Calculated properties

| Compound | System | Method | Remark | Result |
|---|---|---|---|---|
| Ge(100)-(2×1), with one H on each dimer atom | etch step (*Ge)2(*GeH)GeH + HF(g) + H2O(g) → (*Ge)2GeHF + *GeH2 + H2O(g) (HF breaking the Ge-Ge dimer bond, with H2O as the proton's relay), 1.28 nm² cell | r2SCAN+rVV10 | - | barrier ZPE correction (referenced to the adsorbed initial state) -0.07 eV; zero-point contribution to the pre-reaction co-adsorption energy of the two molecules 0.16 eV |
| silanol-terminated SiO2(101) in the α-cristobalite structure, α_OH = 4.9 OH/nm² (single silanols only) | reaction O-Hf(C5H5)(NMe2)2* + N2H4 → O-Hf(C5H5)(NMe2)(NHNH2)* + HNMe2 (co-reactant's ligand exchange; following O-H* + HfCp(NMe2)3 → O-Hf(C5H5)(NMe2)2* + HNMe2; the grafted Hf is bonded to one O of the surface), in-plane supercell area 1.63 nm² | r2SCAN+rVV10 | - | zero-point vibrational contribution to the activation energy out of the adsorbed precursor state -0.04 eV; difference in zero-point energy between the transition state and the separated reactants 0.06 eV; zero-point energy correction to the adsorption energy before reaction 0.10 eV; zero-point vibrational energy (ZPVE) correction to the reaction energy between separated reactants and separated products 0.03 eV |
| bare A face of InP(111) reconstructed with 2×2 periodicity | reaction GaCl3(g) → GaCl2* + Cl* (dissociative adsorption; GaCl2 goes to the P atom and Cl to the In atom) at two bonded surface atoms (bare In and bare P), in-plane supercell area 1.80 nm² | r2SCAN+rVV10 | - | zero-point vibrational contribution to the activation energy out of the adsorbed precursor state -0.01 eV; difference in zero-point energy between the transition state and the separated reactants 0.01 eV; zero-point energy correction to the adsorption energy before reaction 0.03 eV |
| amorphous Si2N2O with 1.7 NH2, 3.4 OH and 3.4 NH per nm² | etch step (*NH)2(*O)SiF + HCl(g) → (*NH)2SiClF + *OH (HCl breaking the Si-O back bond), at the Si that starts bonded to F at 1.59, O at 1.64, N at 1.69 and N at 1.71 Å, whose 1.64 Å bond breaks, 1.18 nm² cell | r2SCAN+rVV10 | a proton is already shared or passed in the adsorbed state; one patch of a glass that a learned potential made; one site of one small amorphous model; the surface is metastable, as it has a lower form | barrier ZPE correction (referenced to the adsorbed initial state) -0.01 eV; ZPE correction to the reactant adsorption energy 0.13 eV |